Calculations on a Sn atom occupying a Si lattice site (SnSi) in NbSi2 (space group P6222) with optB86b-vdW on r2SCAN geometries (remark: not checked against measurements) yield a solution energy (against bulk Sn and bulk Si) of 1.45 eV.
Calculations on He trapped at a vacancy of Au in AuAl2 (space group Fm-3m) (He next to 8 Al and 5 Au, including the vacancy's formation, He taken from He gas, removed Au referred to the pure element) with PBEsol on rescaled r2SCAN geometries (remark: not checked against measurements; a site further from the vacancy may bind it more) yield a solution energy (without zero-point energy) of 3.87 eV and a solution energy (with zero-point energy from r2SCAN) of 3.96 eV.
Calculations on a La atom occupying a Mo lattice site (LaMo) in MoC (space group P-6m2) with optB86b-vdW on r2SCAN geometries (remark: not checked against measurements) yield a solution energy (against bulk La and bulk Mo) of 5.86 eV.
With r2SCAN+rVV10 on r2SCAN geometries, we obtain for an added Ru atom in a-Y2O3 (in the 0 charge state, mean over the most stable site of each cell) (remark: not checked against measurements; a learned potential made the glass; the glass settled further in some cells) a solution energy (against bulk Ru) of 3.05 eV and a solution energy (against a free Ru atom) of -3.62 eV.
Calculations on an added Ga atom in a-LaAlO3 (in the 0 charge state, mean over the most stable site of each cell) with r2SCAN+rVV10 on r2SCAN geometries (remark: not checked against measurements; a learned potential made the glass; charge or spin leaves the guest in some cells) yield a solution energy (against bulk Ga) of 1.93 eV and a solution energy (against a free Ga atom) of -1.10 eV.
With r2SCAN+rVV10 on rescaled r2SCAN geometries, we obtain for F trapped at a vacancy of Ti in TiB2 (space group P6/mmm) (F next to 1 B, including the vacancy's formation, F taken from HF with release of H2, removed Ti referred to the pure element) (remark: not checked against measurements) a solution energy (without zero-point energy) of 8.69 eV and a solution energy (with zero-point energy from r2SCAN) of 8.65 eV.
With r2SCAN, we obtain for an Y atom occupying a Si lattice site (YSi) in TiSi (space group Pnma) (chemical-potential range limited by precipitation of the pure elements or by vacancies forming spontaneously, without other compounds as competing phases) (remark: not checked against measurements) a solution energy (Ti-rich, Y from bulk Y) of 3.14 eV and a solution energy (Si-rich, Y from bulk Y) of 4.75 eV.
With r2SCAN+rVV10 on r2SCAN geometries, we obtain for an extra W atom in amorphous HfO2 (charge +1, Fermi level at mid-gap, mean over cells' lowest sites) (remark: not checked against measurements; a learned potential made the glass; an electronic state is unsure; the glass settled further in some cells) a solution energy (against bulk W) of 3.41 eV and a solution energy (against a free W atom) of -4.94 eV.